DFT results

1. ordered Mg₀.₃₇₅Cd₀.₂₅Zn₀.₃₇₅O (space group #156), -3% [11̄00] uniaxial strain: MACE-MPA-0 (machine-learned potential) E_strain 3.679 meV atom⁻¹, stress along the uniaxial loading direction (positive for tension) -2.917 GPa
2. LiCaZn2 (space group F-43m): MACE-MPA-0 (machine-learned potential) E_form -0.16 eV per atom
3. MoTiTe₄ (space group #123), (001) biaxial strain, ε = -0.75%: PBEsol DOS near EF (about ±0.2 eV) 1.158 states/eV per atom, spin polarization near EF 0.47 %, maximum atom-resolved spin moment 1.187 μ_B, E_strain 0.683 meV atom⁻¹, average in-plane stress (tensile positive) -0.562 GPa
4. WVS₄ (space group #164): PBE+D3(BJ) net magnetization 0.13 μ_B/atom
5. NaVSe₂ (space group #166): optB86b-vdW computed bandgap energy 0.00 eV
6. open-framework Si (Si24) (space group Cmcm), at 8 GPa: GLLB-SC effective mass of electrons 0.30 m_e; vs expt.: Si (phase not stated) at ambient pressure: electron mass = 0.19 m_e (smallest effective mass)
7. Zr₃Si₃N₈ (space group #166), lattice parameters set to Ge₃Si₃N₈ values: PBEsol computed minimum direct band gap 1.002 eV
8. ordered In₀.₅Ga₀.₅Sb (space group #156), -3% [112̄0] uniaxial strain: PBEsol volume 31.1 Å³/atom
9. cubic SrTiO3 (space group Pm-3m), -4.5% biaxial strain in the (001) plane, other dimensions held: PBE minimum optical phonon frequency ω_min at the Γ point (imaginary modes negative) -160.0 cm-1, mean electronic dielectric constant ε∞ 6.168; vs expt.: unstrained SrTiO3 (Pm-3m): electronic permittivity = 6.2 (from n squared)
10. ordered Sn₀.₇₅Ge₀.₂₅O₂ (space group #65), -2% [001] uniaxial strain: PBE longest Sn–X distance (X = first-shell neighbor) 2.116 Å, mean transverse strain ε_trans 0.742 %
11. Zn2TeSe (space group P-4m2), -1% biaxial strain in the (100) plane: PBE volume 26.1 Å³/atom
12. Ba₂OsAlSe₆ (space group #225): MACE-MPA-0 (machine-learned potential) (remark: without LO-TO splitting) top zone-centre optical mode 203 cm-1
13. Ca₂BiTaO₆ (space group #25): r²SCAN+rVV10 volume 16.2 Å³/atom
14. MgAgInSn (space group #216): PBEsol DOS near EF (about ±0.2 eV) 0.367 states/eV per atom, average electron speed at the Fermi level 8.837 10⁵ m/s
15. ZnGeN₂ (space group #187), 6 GPa: PBE+D3(BJ) volumetric change -6.759 %
16. ordered Sn₀.₅Ge₀.₅SSe (space group #6), +2.4% [001] uniaxial strain: PBE+D3(BJ) computed minimum direct band gap 0.448 eV
17. Zn2SnGeO6 (space group R3), +1.5% biaxial strain in the (10-10) plane: PBE reciprocal of the direction-averaged inverse hole effective mass 2.533 m_e
18. InB₃P₄ (space group #160), 3 GPa: PBE volume 14.3 Å³/atom
19. cubic CsSnBr₃, -2% [110] uniaxial strain: GLLB-SC computed minimum direct band gap 1.343 eV
20. YScGa4N6 (space group Cm), -2.4% biaxial strain in the (001) plane: GLLB-SC effective mass of electrons 0.39 m_e
21. In₂GaTe₃, freestanding sheet, lattice parameters set to In₂GaSe₃ values: PBE ionization potential 4.82 eV
22. ordered Ge₀.₅Si₀.₅O₂ (space group #4), -0.8% [001] uniaxial strain: PBEsol reciprocal of the direction-averaged inverse hole effective mass 2.696 m_e
23. ordered RuGe₀.₂₅Si₀.₇₅ (space group #146), +3% [0001] uniaxial strain: MACE-MPA-0 (machine-learned potential) E_strain 10.81 meV atom⁻¹, stress along the uniaxial loading direction (positive for tension) 8.218 GPa
24. PbGeO2 (space group P4/nmm): vdW-DF-cx effective mass of electrons 0.33 m_e